crystal & symmetry & case & theory & remark & result & measured \\
\hline
Mg7ZnSn4 & P-43m, no. 215 & - & r2SCAN & - & volumetric mass density 3.901 g/cm³; avg. NN distance rNN 2.892 angstrom; cell parameter a 6.712 angstrom; avg. NN distance at the Sn site (8 neighbors) 2.907 angstrom & - \\
Au2CuAg2Sn & R3m & - & PBEsol & - & volumetric mass density 11.07 g/cm³; avg. NN distance rNN 2.665 angstrom; cell parameter a 4.549 angstrom; unit-cell edge length c 19.89 angstrom; mean first-shell distance at the Ag site 2.880 angstrom & - \\
Rh3Mg2In & P-3m1, no. 164 & - & PBEsol & - & volumetric mass density 8.614 g/cm³; avg. NN distance rNN 2.676 angstrom; cell parameter a 4.415 angstrom; unit-cell edge length c 5.391 angstrom; average distance from In to its 8 nearest neighbors 2.701 angstrom; average distance from Mg to its 8 nearest neighbors 2.701 angstrom & - \\
V10InGa & C2/m, no. 12 & - & r2SCAN & - & volumetric mass density 6.882 g/cm³; avg. NN distance rNN 2.504 angstrom; cell parameter a 8.743 angstrom; b 6.195 angstrom; unit-cell edge length c 6.558 angstrom; cell angle beta (conventional cell) 109.5 deg & - \\
SrTa2S5O & Cm & - & r2SCAN & - & volumetric mass density 5.161 g/cm³; avg. NN distance rNN 2.284 angstrom; cell parameter a 6.269 angstrom; b 10.26 angstrom; unit-cell edge length c 6.286 angstrom; cell angle beta (conventional cell) 94.93 deg & - \\
SrRh2P2 & P3221 & - & r2SCAN & - & volumetric mass density 6.391 g/cm³; avg. NN distance rNN 2.448 angstrom; cell parameter a 6.732 angstrom; unit-cell edge length c 7.057 angstrom; avg. NN distance at the Rh site (4 neighbors) 2.329 angstrom & - \\
Al4N3Sb & Pmm2, no. 25 & - & r2SCAN & - & volumetric mass density 4.204 g/cm³; avg. NN distance rNN 2.012 angstrom; cell parameter a 3.173 angstrom; b 7.201 angstrom; unit-cell edge length c 4.697 angstrom; avg. NN distance at the Sb site (4 neighbors) 2.641 angstrom & - \\
Be4CdS5 & I-4m2, no. 119 & - & r2SCAN & - & volumetric mass density 3.151 g/cm³; avg. NN distance rNN 2.162 angstrom; cell parameter a 3.536 angstrom; unit-cell edge length c 26.03 angstrom; avg. NN distance at the Be site (4 neighbors) 2.129 angstrom & - \\
BaGaInS4 & P4/nbm, no. 125 & - & r2SCAN & - & volumetric mass density 3.968 g/cm³; avg. NN distance rNN 2.487 angstrom; cell parameter a 7.775 angstrom; unit-cell edge length c 6.231 angstrom; avg. NN distance at the Ba site (8 neighbors) 3.347 angstrom & - \\
La3Sc2P4As & Immm, no. 71 & - & r2SCAN & - & volumetric mass density 4.723 g/cm³; avg. NN distance rNN 2.845 angstrom; cell parameter a 4.108 angstrom; b 5.882 angstrom; unit-cell edge length c 20.53 angstrom; average distance from La to its 6 nearest neighbors 2.959 angstrom & - \\
ZnSe & - & ε_[110] = -0.5%, uniaxial & r2SCAN & - & volumetric mass density 5.286 g/cm³; avg. NN distance rNN 2.450 angstrom; minimum distance from Se to its nearest neighbors 2.450 angstrom; maximum first-shell bond length around selenium 2.452 angstrom; strain averaged over the two transverse directions 0.143 % & unstrained ZnSe (F-43m): density 5.265 g/cm³ (CVD) \\
Mg4InGaBi2N8 & Pm & - & r2SCAN & - & volumetric mass density 5.991 g/cm³; avg. NN distance rNN 2.050 angstrom; cell parameter a 5.506 angstrom; b 6.829 angstrom; unit-cell edge length c 5.984 angstrom; cell angle beta (conventional cell) 90.20 deg & - \\
ReVS3Te & P3m1 & - & rVV10 & - & volumetric mass density 6.274 g/cm³; avg. NN distance rNN 2.458 angstrom; cell parameter a 3.366 angstrom; unit-cell edge length c 12.43 angstrom; avg. NN distance at the Re site (6 neighbors) 2.431 angstrom & - \\
Mg2V2O7 & C2/m, no. 12 & - & r2SCAN & - & volumetric mass density 3.299 g/cm³; avg. NN distance rNN 1.778 angstrom; cell parameter a 6.333 angstrom; b 8.622 angstrom; unit-cell edge length c 4.950 angstrom; cell angle beta (conventional cell) 102.2 deg & Mg2V2O7 (triclinic, P-1): density 3.26 g/cm³ (calculated from unit cell, X-ray) \\
CdHgZn2Te3Se & Cm & - & HSE06 & - & volumetric mass density 6.146 g/cm³; avg. NN distance rNN 2.618 angstrom; cell parameter a 16.39 angstrom; b 4.415 angstrom; unit-cell edge length c 7.641 angstrom; cell angle beta (conventional cell) 117.7 deg & - \\
Al2TaAsO8 & Cmmm, no. 65 & - & r2SCAN & - & volumetric mass density 6.294 g/cm³; avg. NN distance rNN 1.870 angstrom; cell parameter a 6.203 angstrom; b 6.358 angstrom; unit-cell edge length c 5.858 angstrom; avg. NN distance at the Al site (6 neighbors) 1.915 angstrom & - \\
Rh2Al3 & P-3m1, no. 164 & - & r2SCAN & - & volumetric mass density 6.237 g/cm³; avg. NN distance rNN 2.500 angstrom; cell parameter a 4.160 angstrom; unit-cell edge length c 5.094 angstrom; avg. NN distance at the Rh site (11 neighbors) 2.650 angstrom & - \\
SrZrSb & I4/mmm, no. 139 & - & r2SCAN & - & volumetric mass density 5.606 g/cm³; avg. NN distance rNN 3.159 angstrom; cell parameter a 4.487 angstrom; unit-cell edge length c 17.69 angstrom; avg. NN distance at the Zr site (8 neighbors) 3.128 angstrom & - \\
GeIn2Te4 & R-3m, no. 166 & - & r2SCAN+rVV10 & - & volumetric mass density 6.410 g/cm³; avg. NN distance rNN 2.903 angstrom; cell parameter a 4.239 angstrom; unit-cell edge length c 40.58 angstrom; avg. NN distance at the In site (6 neighbors) 3.014 angstrom & - \\
Au2Cu & I4/mcm, no. 140 & - & PBEsol & - & volumetric mass density 16.45 g/cm³; avg. NN distance rNN 2.553 angstrom; cell parameter a 6.205 angstrom; unit-cell edge length c 4.799 angstrom; avg. NN distance at the Cu site (8 neighbors) 2.572 angstrom & - \\
Mg3Pt2In & P4/mmm, no. 123 & - & r2SCAN & - & volumetric mass density 9.008 g/cm³; avg. NN distance rNN 2.765 angstrom; cell parameter a 3.019 angstrom; unit-cell edge length c 11.69 angstrom; avg. NN distance at the Pt site (14 neighbors) 2.962 angstrom & - \\
MgPb4Te2S2Se & C2/m, no. 12 & - & HSE06 & - & volumetric mass density 7.295 g/cm³; avg. NN distance rNN 2.914 angstrom; cell parameter a 14.35 angstrom; b 4.335 angstrom; unit-cell edge length c 10.57 angstrom; cell angle beta (conventional cell) 120.0 deg & - \\
Yb6NbO12 & R-3, no. 148 & - & r2SCAN & - & volumetric mass density 8.988 g/cm³; avg. NN distance rNN 2.094 angstrom; cell parameter a 9.604 angstrom & - \\
InGa2Al2P5 & Imm2, no. 44 & - & r2SCAN & - & volumetric mass density 3.611 g/cm³; avg. NN distance rNN 2.379 angstrom; cell parameter a 3.919 angstrom; b 19.64 angstrom; unit-cell edge length c 5.535 angstrom; avg. NN distance at the P site (4 neighbors) 2.403 angstrom & - \\
Pt6AuMn & Fm-3m, no. 225 & - & r2SCAN & not the ground state & volumetric mass density 19.10 g/cm³; avg. NN distance rNN 2.796 angstrom; cell parameter a 7.909 angstrom; avg. NN distance at the Mn site (12 neighbors) 2.796 angstrom & - \\
LaCu2Ga & R-3m, no. 166 & - & r2SCAN & - & volumetric mass density 7.150 g/cm³; avg. NN distance rNN 2.610 angstrom; cell parameter a 4.228 angstrom; unit-cell edge length c 15.11 angstrom; avg. NN distance at the Cu site (10 neighbors) 2.785 angstrom & - \\
CsRbNa4Cu2S4 & Cmmm & - & r2SCAN & - & volumetric mass density 2.857 g/cm³; avg. NN distance rNN 2.557 angstrom; cell parameter a 6.931 angstrom; b 13.69 angstrom; unit-cell edge length c 6.931 angstrom; average distance from Cs to its 4 nearest neighbors 3.466 angstrom & - \\
CSi3 & Pmmn, no. 59 & - & r2SCAN & - & volumetric mass density 2.697 g/cm³; avg. NN distance rNN 1.929 angstrom; cell parameter a 3.419 angstrom; b 7.004 angstrom; unit-cell edge length c 4.949 angstrom; average distance from C to its 4 nearest neighbors 1.953 angstrom & - \\
BaY3Pd & Pm-3m, no. 221 & - & r2SCAN & - & volumetric mass density 4.790 g/cm³; avg. NN distance rNN 3.040 angstrom; cell parameter a 5.614 angstrom; avg. NN distance at the Y site (2 neighbors) 2.807 angstrom & - \\
MgHfRuCu & F-43m, no. 216 & - & r2SCAN & - & volumetric mass density 9.633 g/cm³; avg. NN distance rNN 2.740 angstrom; cell parameter a 6.327 angstrom; avg. NN distance at the Cu site (8 neighbors) 2.740 angstrom & - \\
Ni4CuAgAl6 & C2/m, no. 12 & - & r2SCAN & - & volumetric mass density 6.230 g/cm³; avg. NN distance rNN 2.484 angstrom; cell parameter a 8.352 angstrom; b 5.810 angstrom; unit-cell edge length c 6.570 angstrom; cell angle beta (conventional cell) 108.2 deg & - \\
Sc2PdAl6 & P-3m1, no. 164 & - & r2SCAN & - & volumetric mass density 3.763 g/cm³; avg. NN distance rNN 2.613 angstrom; cell parameter a 5.603 angstrom; unit-cell edge length c 5.814 angstrom; avg. NN distance at the Sc site (18 neighbors) 3.250 angstrom & - \\